Calculated properties

With r2SCAN meta-GGA, we obtain for Ca₂LaAu₆ [P6/mmm] a reflectance (450 nm) of 39 %, a reflectance (550 nm) of 51 %, a reflectance (633 nm) of 51 % and a reflectance (650 nm) of 51 %.